Relaxed structures from a DFT study of these cases:
- an As dangling bond (backed by two Ga and one As) with O in place of the As near the interface of Al2O3 on As-terminated GaAs(001)
- an As dangling bond (backed by two Ga and one As) near the interface of Al2O3 on As-terminated GaAs(001)

They can include metastable forms and reference structures, such as a clean host or a free molecule. Learned potentials proposed many of the starting structures, and made any amorphous part.

A periodic cell (Al56As55Ga48H3O79), relaxed in HSE06:
241
Lattice="11.3358 0 0 0 11.3358 0 -0.0883 -0.3394 31.3893" pbc="T T T"
As 10.237 4.148 0.142
As 3.865 3.536 0.33
H 11.333 5.188 0.311
As 7.478 7.387 0.309
As 0.821 0.434 0.381
As 2.205 7.513 0.358
As 10.229 10.171 0.65
As 3.944 9.272 0.793
O 7.111 1.175 0.937
Ga 8.554 5.503 1.533
Ga 5.868 2.4 1.566
Ga 0.023 2.576 1.673
Ga 3.054 5.461 1.67
Ga 0.262 8.293 1.791
Ga 8.292 0.139 1.881
Ga 5.824 8.178 1.929
Ga 2.668 11.009 1.956
As 7.156 4.021 3
As 10.018 6.843 3.041
As 4.267 1.169 3.082
As 1.487 4.044 3.051
As 9.955 1.298 3.24
As 7.13 9.765 3.225
As 4.388 6.746 3.282
As 1.399 9.636 3.451
Ga 2.887 2.626 4.508
Ga 0.037 5.392 4.52
Ga 8.605 8.28 4.522
Ga 8.52 2.715 4.588
Ga 5.803 5.334 4.608
Ga 5.636 11.115 4.603
Ga 2.928 8.174 4.677
Ga 11.302 11.149 4.694
As 1.477 1.222 5.999
As 7.105 1.209 5.976
As 4.307 3.97 6.002
As 9.961 4.053 6.027
As 1.447 6.766 6.012
As 7.184 6.841 5.975
As 4.293 9.667 6.049
As 9.925 9.669 6.048
Ga 0.034 2.593 7.428
Ga 5.696 2.569 7.438
Ga 2.876 5.374 7.438
Ga 0.04 8.223 7.412
Ga 5.733 8.236 7.417
Ga 2.853 11.093 7.439
Ga 8.487 11.098 7.428
Ga 8.55 5.445 7.454
As 9.941 1.158 8.84
As 7.111 3.999 8.842
As 4.291 6.825 8.834
As 1.439 9.64 8.835
As 4.287 1.158 8.863
As 1.446 3.976 8.873
As 9.966 6.839 8.868
As 7.11 9.658 8.865
Ga 2.859 2.553 10.292
Ga 8.514 2.569 10.268
Ga 0.013 5.388 10.28
Ga 5.697 5.413 10.266
Ga 2.854 8.226 10.267
Ga 8.528 8.23 10.28
Ga -0.002 11.028 10.255
Ga 5.697 11.08 10.285
As 1.427 1.093 11.658
As 7.134 1.137 11.721
As 4.28 4.006 11.684
As 9.884 4.01 11.699
As 1.437 6.781 11.695
As 7.127 6.798 11.71
As 9.912 9.631 11.716
As 4.266 9.664 11.675
Ga 11.281 2.496 13
Ga 5.725 2.615 13.087
Ga 2.84 5.368 13.145
Ga 11.292 8.141 13.093
Ga 5.714 8.267 13.056
Ga 2.854 11.055 13.128
Ga 8.477 5.381 13.23
Ga 8.521 11.035 13.196
As 1.387 3.82 14.42
As 9.98 1.133 14.539
As 4.287 1.234 14.47
As 4.328 6.859 14.483
As 1.403 9.542 14.452
As 7.061 9.589 14.603
As 7.067 3.93 14.675
As 9.931 6.781 14.659
Ga 5.68 -0.163 15.899
Ga 11.242 5.076 15.893
Ga 2.853 8.211 15.891
Ga 0.128 11.008 15.909
Ga 2.817 2.533 15.976
Ga 5.51 5.346 16.007
Ga 8.55 2.457 16.082
Ga 8.552 8.268 16.122
As 1.948 6.101 16.978
As 3.707 10.233 17.137
As 9.57 10.206 17.154
As 1.882 0.635 17.392
As 3.711 4.392 17.418
As 10.158 3.608 17.492
As 7.063 6.696 17.506
As 7.043 1.051 17.554
H 5.943 2.135 17.724
H 1.495 6.377 18.392
Al 8.688 5.179 18.579
Al 10.002 9.812 19.419
Al 4.202 10.211 19.493
O 9.707 6.073 19.703
Al 6.351 7.345 19.728
O 10.853 8.297 19.962
O 5.009 8.669 20.008
O 5.284 0.227 20.1
O 8.164 4.275 20.135
O 8.368 10.077 20.125
O 2.533 10.254 20.175
Al 7.241 0.073 20.299
O 2.7 1.933 20.304
O 2.19 7.432 20.263
Al 1.452 0.516 20.442
O 5.446 3.185 20.436
Al 1.147 9.023 20.41
O 0.029 10.607 20.439
O 5.091 6.201 20.475
O 8.235 1.541 20.576
Al 4.417 1.727 20.597
O 0.232 1.906 20.628
O 0.323 4.578 20.644
Al 3.902 7.495 20.724
Al 7.222 3.009 20.807
O 2.807 4.626 20.836
Al 1.515 5.852 20.817
O 7.691 7.697 20.812
Al 9.849 4.71 20.92
Al 9.544 7.381 20.919
Al 1.499 3.21 20.968
Al 4.56 4.634 21.146
Al 9.957 1.604 21.3
Al 7.824 9.178 21.883
O 9.655 3.216 22.069
O 7.171 10.862 22.13
O 9.677 6.008 22.165
O 9.559 8.848 22.159
O 1.022 8.997 22.183
O 1.745 0.562 22.312
O 4.385 1.611 22.367
Al 10.89 10.066 22.393
O 10.11 0.349 22.515
O 1.284 6.314 22.53
O 3.729 7.658 22.459
O 6.975 2.824 22.587
O 1.437 3.38 22.914
O 4.815 4.43 22.864
Al 2.035 7.858 23.031
O 4.084 10.171 22.996
Al 3.371 0.328 23.052
O 6.631 8.472 23.203
Al 4.889 8.745 23.311
Al 5.419 2.544 23.449
Al 8.53 2.992 23.412
Al 1.313 1.735 23.599
Al 1.267 5 23.712
Al 7.474 0.161 23.764
Al 9.456 5.878 23.877
O 8.601 1.487 24.24
O 11.152 10.259 24.197
O 8.421 4.447 24.348
O 5.991 0.846 24.425
Al 10.006 0.342 24.543
O 2.716 1.08 24.524
O 8.694 7.328 24.476
O -0.064 1.717 24.641
Al 4.558 4.965 24.594
O 11.019 5.296 24.61
O 2.736 5.535 24.578
O 8.608 10.356 24.586
O 2.012 8.406 24.692
Al 6.686 7.606 24.855
O 4.946 3.236 24.966
O 6.223 5.868 25.024
O 4.877 8.178 24.98
Al 9.064 8.825 25.358
Al 0.729 9.447 25.401
Al 7.424 4.808 25.817
Al 3.424 8.934 25.857
O 4.199 10.524 26
Al 5.576 0.275 26.059
Al 2.821 0.471 26.207
O 7.534 8.452 26.297
O 10.678 8.682 26.295
Al -0.061 1.89 26.423
Al 10.729 5.046 26.413
Al 2.72 5.971 26.368
O 1.857 10.284 26.388
O 10.236 0.443 26.521
O 4.106 4.938 26.474
O 8.905 5.519 26.59
Al 4.699 3.293 26.742
O 1.668 1.796 26.834
O 1.08 5.52 26.83
O 4.43 1.43 26.9
O 10.559 3.397 26.931
O 6.525 3.749 26.974
O 3.092 7.605 27.002
O 6.871 -0.082 27.078
Al 7.668 8.379 28.035
Al 11.06 8.626 28.111
Al 10.244 0.254 28.296
O 3.7 3.082 28.439
Al 8.768 5.58 28.366
O 7.395 6.694 28.514
Al 1.749 2.331 28.552
O 10.505 5.449 28.561
O 9.37 8.561 28.639
O 11.117 1.73 28.703
Al 6.778 3.501 28.745
Al 1.009 5.629 28.657
O 0.936 7.487 28.658
O 0.125 10.288 28.667
Al 6.874 0.036 28.797
Al 4.416 1.329 28.846
Al 2.854 7.62 28.838
Al 10.497 3.487 28.921
O 8.471 3.929 28.91
O 6.2 1.869 29.039
O 2.823 5.768 28.964
O 2.615 0.853 29.1
O 1.005 3.848 29.067
O 8.751 -0.018 29.191
O 2.826 9.416 29.239
O 5.096 -0.288 29.318
O 4.761 7.741 29.303
O 7.105 9.483 29.304
O 5.639 4.826 29.355
Al 3.882 4.436 29.631
Al 1.666 10.724 29.551
Al 6.051 6.539 29.749
Al 4.533 9.459 29.881
Al 8.794 9.668 30.013

A periodic cell (Al56As55Ga48H3O79, charge -2), relaxed in HSE06:
241
Lattice="11.3358 0 0 0 11.3358 0 -0.0883 -0.3394 31.3893" pbc="T T T"
As 9.668 3.503 0.012
As 1.152 6.484 0.245
As 3.885 3.415 0.263
As 7.505 7.288 0.304
As 0.803 0.365 0.384
H 0.075 5.433 0.486
As 10.195 10.112 0.63
As 4.819 10.191 0.783
O 7.13 1.152 1.037
Ga 8.548 5.271 1.373
Ga 5.811 2.279 1.64
Ga 11.178 2.508 1.588
Ga 2.804 5.171 1.625
Ga -0.005 8.087 1.74
Ga 5.745 8.197 1.752
Ga 2.736 10.843 1.785
Ga 8.239 0.036 1.94
As 7.095 3.945 2.996
As 4.235 6.691 3.032
As 4.144 1.095 3.13
As 1.348 3.839 3.102
As 9.831 6.684 3.072
As 1.377 9.457 3.242
As 9.926 1.181 3.265
As 7.098 9.61 3.255
Ga 5.667 5.308 4.455
Ga 11.288 5.303 4.492
Ga 2.804 2.514 4.562
Ga 8.453 2.612 4.562
Ga 2.856 8.052 4.565
Ga 8.521 8.153 4.569
Ga 5.579 11.017 4.551
Ga 11.31 10.977 4.587
As 1.402 1.071 6.002
As 7.042 1.11 5.961
As 4.239 3.94 5.969
As 9.891 3.953 6.022
As 1.391 6.679 5.98
As 7.05 6.733 5.962
As 4.212 9.556 5.994
As 9.915 9.561 6.024
Ga 5.637 2.511 7.383
Ga 11.301 2.483 7.398
Ga 2.818 5.31 7.417
Ga 8.461 5.352 7.416
Ga 0.007 8.135 7.395
Ga 5.648 8.158 7.389
Ga 2.805 10.979 7.416
Ga 8.458 11.009 7.379
As 4.237 1.085 8.83
As 9.881 1.072 8.84
As 1.388 3.889 8.846
As 7.047 3.915 8.84
As 4.226 6.756 8.843
As 9.9 6.755 8.839
As 1.394 9.551 8.847
As 7.061 9.581 8.832
Ga 11.296 5.314 10.248
Ga 5.663 11.021 10.249
Ga 11.293 10.958 10.244
Ga 2.815 2.483 10.262
Ga 8.464 2.498 10.255
Ga 5.649 5.349 10.253
Ga 2.811 8.158 10.277
Ga 8.483 8.165 10.252
As 1.388 1.033 11.654
As 7.089 1.074 11.721
As 4.233 3.942 11.679
As 9.839 3.947 11.693
As 1.384 6.711 11.692
As 7.085 6.741 11.704
As 4.236 9.611 11.67
As 9.867 9.568 11.714
Ga 11.25 2.448 12.992
Ga 5.691 2.567 13.081
Ga 2.804 5.314 13.138
Ga 11.259 8.09 13.09
Ga 5.688 8.222 13.053
Ga 2.829 11.008 13.119
Ga 8.446 5.334 13.218
Ga 8.49 10.988 13.193
As 1.353 3.775 14.425
As 9.951 1.095 14.543
As 4.26 1.19 14.474
As 4.298 6.816 14.486
As 1.377 9.499 14.456
As 7.034 9.547 14.612
As 7.037 3.892 14.677
As 9.899 6.737 14.662
Ga 11.221 5.045 15.899
Ga 2.835 8.181 15.901
Ga 0.108 10.978 15.91
Ga 5.661 11.141 15.907
Ga 2.794 2.498 15.974
Ga 5.491 5.315 16.016
Ga 8.532 2.436 16.087
Ga 8.534 8.235 16.128
As 1.931 6.069 16.991
As 3.691 10.213 17.16
As 9.56 10.17 17.164
As 1.862 0.614 17.4
As 3.692 4.354 17.423
As 10.127 3.601 17.512
As 7.053 6.683 17.527
As 7.035 1.028 17.559
H 5.938 2.115 17.729
H 1.48 6.337 18.409
Al 8.703 5.206 18.621
Al 10.023 9.843 19.439
Al 4.225 10.258 19.517
O 9.732 6.108 19.734
Al 6.38 7.387 19.747
O 10.88 8.331 19.978
O 5.042 8.718 20.02
O 5.3 0.282 20.116
O 8.392 10.131 20.14
O 8.184 4.331 20.182
O 2.557 10.298 20.195
Al 7.263 0.126 20.321
O 2.721 1.978 20.308
O 2.214 7.472 20.268
Al 1.169 9.067 20.423
O 0.057 10.649 20.434
Al 1.472 0.563 20.461
O 5.474 3.242 20.458
O 5.112 6.252 20.481
O 8.249 1.6 20.587
Al 4.438 1.787 20.615
O 0.253 1.957 20.642
O 0.351 4.624 20.668
Al 3.925 7.548 20.731
Al 1.547 5.894 20.847
O 7.73 7.746 20.815
Al 7.243 3.066 20.853
O 2.839 4.668 20.851
Al 1.526 3.255 21
Al 9.88 4.76 20.968
Al 9.579 7.42 20.953
Al 4.589 4.691 21.18
Al 9.978 1.659 21.321
Al 7.859 9.233 21.894
O 9.681 3.266 22.095
O 7.208 10.92 22.146
O 9.725 6.057 22.213
O 9.594 8.902 22.166
O 1.044 9.04 22.193
O 1.771 0.621 22.323
O 4.405 1.689 22.381
Al 10.92 10.122 22.422
O 10.136 0.398 22.515
O 3.754 7.723 22.461
O 7.008 2.893 22.625
O 1.324 6.358 22.555
O 1.468 3.437 22.935
O 4.854 4.53 22.887
O 4.15 10.244 22.929
Al 2.064 7.909 23.048
Al 3.405 0.384 23.059
O 6.669 8.525 23.187
Al 4.929 8.813 23.297
Al 5.457 2.577 23.492
Al 8.566 3.058 23.456
Al 1.345 1.791 23.631
Al 7.526 0.217 23.784
Al 1.3 5.057 23.766
Al 9.525 5.933 23.95
O 11.212 10.34 24.21
O 8.645 1.542 24.257
O 6.028 0.926 24.405
O 8.473 4.509 24.389
O 2.753 1.123 24.527
O 8.739 7.401 24.474
Al 10.055 0.409 24.599
Al 4.599 5.04 24.628
O 2.763 5.595 24.621
O 8.665 10.408 24.585
O -0.031 1.792 24.665
O 11.087 5.378 24.688
O 2.058 8.496 24.686
Al 6.73 7.668 24.852
O 4.941 3.3 24.974
O 6.28 5.934 25.043
O 4.922 8.248 24.959
Al 9.108 8.883 25.379
Al 0.779 9.524 25.425
Al 3.475 9.012 25.841
Al 7.487 4.891 25.872
O 4.258 10.597 25.952
Al 5.619 0.361 26.055
Al 2.875 0.551 26.229
O 7.561 8.528 26.283
O 10.729 8.745 26.296
Al 2.747 6.011 26.43
O 1.93 10.344 26.399
O 10.294 0.496 26.518
Al -0.019 1.976 26.475
O 4.167 5.022 26.494
Al 10.814 5.136 26.556
O 8.968 5.633 26.613
O 1.728 1.884 26.819
Al 4.733 3.365 26.762
O 4.466 1.503 26.879
O 6.985 0.042 26.987
O 10.587 3.471 26.964
O 6.556 3.806 26.969
O 1.151 5.592 26.97
O 3.165 7.673 26.966
Al 7.696 8.427 28.021
Al 11.114 8.675 28.128
Al 10.316 0.305 28.297
O 3.732 3.149 28.423
Al 8.814 5.68 28.402
O 7.399 6.755 28.475
Al 1.782 2.385 28.565
O 10.551 5.534 28.599
O 9.405 8.599 28.613
Al 6.926 0.119 28.713
O 11.215 1.772 28.652
O 1.041 7.61 28.674
O 0.182 10.335 28.653
Al 4.447 1.392 28.846
Al 6.81 3.57 28.762
Al 2.97 7.712 28.766
O 8.469 4.049 28.879
Al 1.056 5.742 28.936
O 6.238 1.928 29.019
O 5.137 -0.247 29.07
O 8.803 0.033 29.141
O 2.649 0.883 29.068
Al 10.552 3.534 29.065
O 1.06 3.893 29.131
O 2.926 5.887 29.051
O 4.826 7.817 29.27
O 2.893 9.44 29.321
O 7.144 9.56 29.255
O 5.655 4.873 29.351
Al 1.721 10.751 29.582
Al 3.916 4.475 29.663
Al 6.079 6.587 29.736
Al 4.657 9.554 29.854
Al 8.82 9.736 29.976
